## SrMoF6 [R-3]
r2SCAN+U results
density: 3.57 g/cm^3